Simulation summary

Crystal, Symmetry, System, Functional, Remark, Result
gas-phase DEA reaction MoSCl₄ + e⁻ → MoSCl₃⁻ + Cl, -, -, r²SCAN-D4//ωB97X-D3(BJ), not checked against measurements, thermochemical reaction threshold ΔE(0 K) -0.54 eV
ruthenium aluminide, Pm3̄m, "free-standing 0.49 nm diameter [110] nanowire, modeled as a periodic Al₃Ru₃ cell of 6 atoms", PBEsol on rescaled r²SCAN geometries, not checked against measurements; partly reconstructed from the ideal cut, E − E_bulk per atom at 0 K 2.056 eV per atom; excess energy per unit nominal surface area at 0 K 3.06 J m-2
one Zn atom on defect-free freestanding single-layer 1H-WSe₂, -, -, r²SCAN+rVV10, this method missed its lab check, E_sheet + E_free atom − E_sheet+atom at the most stable site 0.18 eV; transition-state energy for penetration relative to the free atom 3.87 eV; energy at the most stable site relative to bulk Zn 1.50 eV; ΔETS for passing through the sheet (ref. bulk Zn) 5.56 eV
the reaction Al(CH3CH(CH2)CH3)2(Cp)* → Al(CH3CH(CH2)CH3)(Cp)* + CH3CH(CH2)CH3* on Al/Ni-terminated NiAl(110), -, -, r²SCAN+rVV10//rev-vdW-DF2, the same calculation in rev-vdW-DF2 missed its lab check; the saddle has no imaginary mode on a rigid slab, "forward barrier Ea,fwd, referenced to the adsorbed reactant 0.13 eV; energy of the activated complex relative to the reactant in the gas phase -1.17 eV"
electron-impact cracking of VO(NH₂) gas to V(NH₂)⁺ + O + 2e⁻, -, -, B2GP-PLYP-D3(BJ)//ωB97X-D3(BJ), not checked against measurements, thermochemical reaction threshold ΔE(0 K) 12.96 eV
gaseous SiMe2(OtBu), -, name: (tert-butoxo)dimethylsilicon, ωB97M-V without VV10//ωB97X-D3(BJ), not checked against measurements, rotationally averaged electronic polarisability in the static limit 16.7 Å³
fully strained (unrelaxed in-plane) epitaxial Co layer on Pd(111), -, -, r²SCAN+rVV10, -, in-plane biaxial strain relative to the film's own bulk hcp (0001) (positive = tensile) 11.6 %
"dicobalt hexacarbonyl tert-butylacetylene adsorbed on 4H-SiC(0001), with one H on each top Si atom", -, "intact molecule, surface coverage 0.64 nm^-2", r²SCAN+rVV10, -, shortest nonbonded H···H distance between adsorbate and surface 2.16 Å
isolated neutral Al–Zr atom pair, -, "head-on approach along the lowest potential curve found, at the stated c.m. energy", scalar-relativistic MP2, "not checked against measurements; less sure, as one determinant describes the pair poorly", classical turning point at 3 eV 1.827 Å; classical turning point at 10 eV 1.568 Å
bare Rh(111), -, "C atom (bonded to O and 2 C, and to Rh of the surface; C-O 1.36 Å, C-C 1.47 to 1.51 Å, C-surface Rh 2.16 Å) of intact adsorbed acetylacetone (enol), coverage 1.01 per nm²", RPBE ΔSCF on r²SCAN+rVV10 geometries, "its lab check passed, but had no case like this", binding energy Eb of the carbon 1s level with respect to the Fermi energy after calibration to one experimental line 285.17 eV
an O vacancy in amorphous InGaZnO4 (cooled at 3 K/ps), -, "168-atom sample no. 5, Fermi level at the conduction band minimum, against ½O2", HSE06, a learned potential made the glass; not checked against measurements, "defect formation energy at the lowest-energy site, q = +2 2.16 eV; defect formation energy at the lowest-energy site, q = 0 2.59 eV"
"polar orthorhombic HfO₂ whose cation sites are 6.25% La and 6.25% Gd, with 3.12% of the O sites vacant to compensate", -, "σ = 0, Hf₂₈La₂Gd₂O₆₂ SQS (one configuration), monodomain, direction 1 = longest axis, direction 3 = +P defined from the fluorite structure", PBEsol, not checked against measurements, piezoelectric constant e33 -0.74 C/m²; piezoelectric constant e31 -0.09 C/m²; piezoelectric constant e32 -0.87 C/m²; piezoelectric constant e15 0.08 C/m²; piezoelectric constant e24 0.88 C/m²
the aqueous cleavage of the Si-H bond of Si(GeH3)2(SiH3)-H (a cluster model of SiGe) by OH⁻, -, "3 further explicit waters, etchant at 1 mol/L, associative path", r²SCAN-D4/SMD//B3LYP-D4, "this method missed its lab check; in ωB97M-V/SMD it lies below a neighboring minimum, so is no barrier from that side", ΔG‡ for H transfer via TS3 measured from the separated reactants at 25 °C 45.9 kJ mol⁻¹
molybdenum, Im3̄m, Ca on Mo's site at the top of the slip by 1/2[11-1] on (112), PBEsol on r²SCAN geometries, not checked against measurements; the reference site may not be converged, segregation energy at the site closest to the fault plane (negative = bound) -0.838 eV
silicon, -, "Alᵢ center, M_tot = 1 μ_B at q = +2, M_tot = 0 μ_B at q = +1", HSE06, -, mass-weighted displacement ΔQ between charge states +2 and +1 0.28 amu^½ Å; maximum atomic displacement between charge states +2 and +1 0.01 Å
amorphous indium gallium zinc oxide with an atomic ratio of In:Ga:Zn = 3:2:1, -, "In atom (bonded to 5 O at 2.07 to 2.18 Å) (the higher in coupling of 2 such), melt-quench model no. 1, without defects", r²SCAN with semicore states, "such values missed their lab check, which had only other elements; a learned potential made the glass", C_Q (e²qQ/h) of ¹¹⁵In 359 MHz
the gas-phase dissociation InCl3 → InCl2 + Cl, -, -, CCSD(T)//ωB97X-D3(BJ), not checked against measurements, bond dissociation energy (BDE) at 0 K 3.68 eV
Σ13 (001) twist grain boundary in fcc Cu, -, -, r2SCAN, this method missed its lab check, γGB 0.747 J m-2; excess volume per unit area 0.25 Å
Ru, P63/mmc, "free-standing 0.8 nm diameter [0001] nanowire, 16 atoms per repeat", r2SCAN, "magnetic here, unlike the bulk, perhaps spuriously", maximum magnetic moment per atomic site 1.53 Bohr magnetons; minimum atomic magnetic moment m_min (negative when opposite to the largest moment) -1.53 Bohr magnetons; net magnetic moment per 16-atom cell (sum of atomic moments) 0.00 Bohr magnetons
germanium, -, "Znᵢ center, neutral, defect concentration 1 × 10²⁰ cm⁻³", PBEsol (partly with r²SCAN force constants) + T-matrix and Boltzmann transport, "the same calculation in r2SCAN missed its lab check; from a small supercell, whose images affect the defect strongly; the host's gap nearly or wholly closes in this functional; sensitive to a small gap between the defect's levels", lattice contribution to thermal conductivity at 300 K including boundary scattering with Lb = 20 nm 5.77 W m⁻¹ K⁻¹; lattice contribution to thermal conductivity at 300 K including boundary scattering with Lb = 100 nm 10.5 W m⁻¹ K⁻¹; lattice contribution to thermal conductivity at 300 K including boundary scattering with Lb = 1000 nm 17.2 W m⁻¹ K⁻¹
the first transition state in the aqueous cleavage of the In-O bond of In(OH)2(H2O)-OIn(OH)2(H2O) (a cluster model of In2O3) by HF2⁻, -, "3 further explicit waters, etchant at 1 mol/L, a path on which the metal first binds the new group; at this point: In-F forms", ωB97M-V/SMD//B3LYP-D4, -, Wiberg index of the scissile In–O bond to the leaving group 0.43; q_IAO(central In) 1.62 e; partial charge on the leaving oxygen from intrinsic atomic orbital analysis -0.92 e; Wiberg bond order (WBO) of the forming indium–fluorine bond 0.09
LuPdGa, Pnma, "r2SCAN structure, axes b < a < c", HSE06, -, Sharvin conductance per unit area through the (001) plane 0.392 ×10¹⁵ S/m²; Sharvin conductance per unit area through the (100) plane 0.585 ×10¹⁵ S/m²; Sharvin conductance per unit area through the (010) plane 0.542 ×10¹⁵ S/m²; Sharvin conductance per unit area through the (110) plane 0.590 ×10¹⁵ S/m²; Sharvin conductance per unit area through the (101) plane 0.541 ×10¹⁵ S/m²; Sharvin conductance per unit area through the (011) plane 0.513 ×10¹⁵ S/m²
amorphous InGaO_x (In/Ga = 1/1), -, "In atom (bonded to 5 O; to 6 O without the defect; 2.20 Å from the defect) at an O vacancy (charge +2; the missing O was bonded to 2 In and 1 Ga; nearest metals In at 2.2 Å, In at 2.2 Å, Ga at 2.3 Å, Ga at 3.5 Å and Ga at 3.5 Å)", r2SCAN, "not checked against measurements; a learned potential made the glass; without the cell's charged background, about 0.2 eV higher per unit of positive charge; with the core hole its sign may differ", initial-state ΔBE(In 1s) vs. the In mean in the defect-free film 0.16 eV; change in the atom's initial-state In 1s binding energy on introducing the defect 0.43 eV
"ZrO₂:(Ga,F) in the polar Pca2₁ phase, 3.12% cation-site Ga and 1.56% anion-site F", -, "cell and ions relaxed to zero stress, single Zr₃₁GaO₆₃F SQS cell", r2SCAN, not checked against measurements, a-axis lattice constant 5.292 Å; unit-cell edge b 5.067 Å; c 5.094 Å